First-principles data

Task: estimate the HSE06 on r2SCAN geometries result for an In atom (bonded to 5 O; 2.54 Å from the defect) at an O vacancy (charge +2; the missing O was bonded to 2 In and 1 Ga; nearest metals Ga at 1.7 Å, In at 2.5 Å, In at 2.7 Å, Zn at 3.1 Å and In at 3.4 Å) in underdense amorphous InGaZnO<sub>4</sub> of density 4.75 g/cm³ (remark: such values missed their lab check, which had only other elements; a learned potential made the glass).
Answer: ¹¹⁵In quadrupolar coupling constant C_Q 423 MHz